{"formula": "gas-phase dissociative electron attachment e⁻ + Sb(SiMe3)Cl2 → Sb(SiMe3)Cl + Cl⁻", "xc": "CCSD(T)//ωB97X-D3(BJ)", "remark": "not checked against measurements", "thermochemical threshold energy at 0 K [eV]": -0.20}
{"formula": "gas-phase ion-pair formation e⁻ + Ta(NMe2) → Ta⁻ + NMe2⁺ (rearranged) + e⁻", "xc": "r2SCAN-D4//ωB97X-D3(BJ)", "remark": "not checked against measurements; an atom's spin-orbit lowering may be too small", "thermochemical threshold energy at 0 K [eV]": 9.47}
{"formula": "the gas-phase dissociative ionization e⁻ + TaCl4(hfac) → TaCl4⁺ + hfac + 2 e⁻", "case": "hfac: hexafluoroacetylacetonato", "xc": "PBE0-D3(BJ)//ωB97X-D3(BJ)", "remark": "not checked against measurements", "thermochemical threshold energy at 0 K [eV]": 11.29}
{"formula": "the gas-phase dissociative electron attachment e⁻ + P(NH2)(NHtBu)2 → P(NHtBu)2⁻ + NH2", "xc": "PBE0-D3(BJ)//ωB97X-D3(BJ)", "remark": "not checked against measurements", "thermochemical threshold energy at 0 K [eV]": 2.77}
{"formula": "gas-phase dissociative ionization e⁻ + RuCp2 → RuCp + Cp⁺ + 2 e⁻", "xc": "CCSD(T)//ωB97X-D3(BJ)", "remark": "not checked against measurements", "thermochemical threshold energy at 0 K [eV]": 14.67}
{"formula": "gas-phase dissociative ionization e⁻ + MnCp(CO)(PF3) → MnCp(CO)⁺ + PF3 + 2 e⁻", "xc": "B2GP-PLYP-D3(BJ)//ωB97X-D3(BJ)", "remark": "not checked against measurements; a ground state's spin is unsure; spin-contaminated", "thermochemical threshold energy at 0 K [eV]": 7.40}
{"formula": "gas-phase dissociative ionization e⁻ + SiF3(NEt2) → SiF3 + NEt2⁺ (rearranged) + 2 e⁻", "xc": "CCSD(T)//ωB97X-D3(BJ)", "remark": "not checked against measurements", "thermochemical threshold energy at 0 K [eV]": 9.70}
{"formula": "the gas-phase dissociative electron attachment e⁻ + Mg(OH)(Me-amd) → Mg(OH) + Me-amd⁻", "case": "Me-amd: N,N'-dimethylacetamidinato", "xc": "ωB97M-V//ωB97X-D3(BJ)", "remark": "not checked against measurements", "thermochemical threshold energy at 0 K [eV]": 2.68}
{"formula": "gas-phase ion-pair formation e⁻ + SiCl3(hmds) → SiCl3⁻ + hmds⁺ (rearranged) + e⁻", "case": "hmds: bis(trimethylsilyl)amido", "xc": "r2SCAN-D4//ωB97X-D3(BJ)", "remark": "not checked against measurements", "thermochemical threshold energy at 0 K [eV]": 7.50}
{"formula": "the gas-phase dissociative ionization e⁻ + Ti(OMe)4(OMe2) → Ti(OMe)3(OMe2)⁺ + OCH3 + 2 e⁻", "xc": "B2GP-PLYP-D3(BJ)//ωB97X-D3(BJ)", "remark": "not checked against measurements", "thermochemical threshold energy at 0 K [eV]": 8.75}
{"formula": "gas-phase dissociative electron attachment e⁻ + VH(OEt)3 → VH(OEt)2 + OEt⁻", "xc": "r2SCAN-D4//ωB97X-D3(BJ)", "remark": "not checked against measurements", "thermochemical threshold energy at 0 K [eV]": 2.01}
{"formula": "gas-phase dissociative ionization e⁻ + NbCl5(NCMe) → NbCl5 + MeCN⁺ + 2 e⁻", "case": "NCMe: acetonitrile", "xc": "ωB97M-V//ωB97X-D3(BJ)", "remark": "not checked against measurements", "thermochemical threshold energy at 0 K [eV]": 12.61}
{"formula": "the gas-phase dissociative electron attachment e⁻ + AsH(OiPr)2 → AsH(OiPr)⁻ + OiPr", "xc": "CCSD(T)//ωB97X-D3(BJ)", "remark": "not checked against measurements", "thermochemical threshold energy at 0 K [eV]": 2.21}
{"formula": "gas-phase ion-pair formation e⁻ + SbH2(NHtBu) → SbH(NHtBu)⁺ + H⁻ + e⁻", "xc": "ωB97M-V//ωB97X-D3(BJ)", "remark": "not checked against measurements", "thermochemical threshold energy at 0 K [eV]": 8.62}
{"formula": "the gas-phase dissociative ionization e⁻ + Fe(CO)4(N2) → Fe(CO)3(N2) + CO⁺ + 2 e⁻", "xc": "ωB97M-V//ωB97X-D3(BJ)", "remark": "the double hybrid and the other functionals disagree", "thermochemical threshold energy at 0 K [eV]": 15.26}
{"formula": "gas-phase ion-pair formation e⁻ + WCl5(NHtBu) → WCl4(NHtBu)⁺ + Cl⁻ + e⁻", "xc": "r2SCAN-D4//ωB97X-D3(BJ)", "remark": "not checked against measurements", "thermochemical threshold energy at 0 K [eV]": 6.30}
{"formula": "gas-phase dissociative ionization e⁻ + Pt(CO)2(thf) → Pt(CO)2⁺ + THF + 2 e⁻", "case": "thf: tetrahydrofuran", "xc": "r2SCAN-D4//ωB97X-D3(BJ)", "remark": "not checked against measurements", "thermochemical threshold energy at 0 K [eV]": 9.74}
{"formula": "gas-phase dissociative ionization e⁻ + SeH(OSiMe3) → SeH⁺ + OSiMe3 + 2 e⁻", "xc": "CCSD(T)//ωB97X-D3(BJ)", "remark": "not checked against measurements", "thermochemical threshold energy at 0 K [eV]": 12.49}
{"formula": "gas-phase dissociative electron attachment e⁻ + NbF5(NHMe2) → NbF4(NHMe2)⁻ + F", "xc": "ωB97M-V//ωB97X-D3(BJ)", "remark": "not checked against measurements; a ground state's spin is unsure", "thermochemical threshold energy at 0 K [eV]": 4.78}
{"formula": "the gas-phase dissociative electron attachment e⁻ + Co(EtCp)(OH) → Co(OH)⁻ + EtCp", "xc": "r2SCAN-D4//ωB97X-D3(BJ)", "remark": "not checked against measurements", "thermochemical threshold energy at 0 K [eV]": 2.24}
{"formula": "gas-phase dissociative ionization e⁻ + BMe3(SMe2) → BMe2(SMe2) + CH3⁺ + 2 e⁻", "xc": "r2SCAN-D4//ωB97X-D3(BJ)", "remark": "not checked against measurements", "thermochemical threshold energy at 0 K [eV]": 13.50}
{"formula": "gas-phase ion-pair formation e⁻ + HfCl(NMe2) → HfCl⁻ + NMe2⁺ (rearranged) + e⁻", "xc": "r2SCAN-D4//ωB97X-D3(BJ)", "remark": "not checked against measurements; the spin-orbit correction may lower a closed shell slightly too much", "thermochemical threshold energy at 0 K [eV]": 9.46}
{"formula": "dissociative ionization of gaseous Ti(GeH3)Cl3 by electron impact to give TiCl3 + GeH3⁺ + 2 e⁻", "xc": "CCSD(T)//ωB97X-D3(BJ)", "remark": "not checked against measurements; some of this molecule's thresholds have a large triples correction", "thermochemical threshold energy at 0 K [eV]": 9.76}
{"formula": "gas-phase dissociative electron attachment e⁻ + CuCp(NH3) → Cu(NH3)⁻ (as loosely held pieces) + Cp", "xc": "ωB97M-V//ωB97X-D3(BJ)", "remark": "not checked against measurements", "thermochemical threshold energy at 0 K [eV]": 2.46}
{"formula": "gas-phase dissociative electron attachment e⁻ + TiCl4(NCMe) → TiCl3(NCMe)⁻ (rearranged) + Cl", "case": "NCMe: acetonitrile", "xc": "ωB97M-V//ωB97X-D3(BJ)", "remark": "not checked against measurements", "thermochemical threshold energy at 0 K [eV]": 0.69}
{"formula": "gas-phase ion-pair formation e⁻ + Nb(O)H(OiPr)2 → NbO(OiPr)2⁺ + H⁻ + e⁻", "xc": "B2GP-PLYP-D3(BJ)//ωB97X-D3(BJ)", "remark": "not checked against measurements", "thermochemical threshold energy at 0 K [eV]": 9.32}
{"formula": "gas-phase dissociative ionization e⁻ + Al(NMe2) → Al + NMe2⁺ (rearranged) + 2 e⁻", "xc": "CCSD(T)//ωB97X-D3(BJ)", "remark": "not checked against measurements", "thermochemical threshold energy at 0 K [eV]": 9.54}
{"formula": "the gas-phase dissociative electron attachment e⁻ + Cr(C6H6) → Cr⁻ + C6H6", "xc": "PBE0-D3(BJ)//ωB97X-D3(BJ)", "remark": "not checked against measurements", "thermochemical threshold energy at 0 K [eV]": -0.12}
{"formula": "dissociation of gas-phase TaF5(AsH3) on electron capture into neutral F and a loose fragment complex of overall formula TaF4(AsH3)⁻", "xc": "CCSD(T)//ωB97X-D3(BJ)", "remark": "not checked against measurements", "thermochemical threshold energy at 0 K [eV]": 4.26}
{"formula": "gas-phase ion-pair formation e⁻ + BCl2(hfac) → BCl2⁺ + hfac⁻ + e⁻", "case": "hfac: hexafluoroacetylacetonato", "xc": "PBE0-D3(BJ)//ωB97X-D3(BJ)", "remark": "not checked against measurements", "thermochemical threshold energy at 0 K [eV]": 8.85}
{"formula": "the gas-phase ion-pair formation e⁻ + GaMe3(thf) → GaMe2(thf)⁺ + CH3⁻ + e⁻", "case": "thf: tetrahydrofuran", "xc": "PBE0-D3(BJ)//ωB97X-D3(BJ)", "remark": "not checked against measurements", "thermochemical threshold energy at 0 K [eV]": 7.95}
{"formula": "the gas-phase dissociative ionization e⁻ + TiF2(NMe2)2 → TiF2(NMe2) + NMe2⁺ (rearranged) + 2 e⁻", "xc": "B2GP-PLYP-D3(BJ)//ωB97X-D3(BJ)", "remark": "not checked against measurements", "thermochemical threshold energy at 0 K [eV]": 9.07}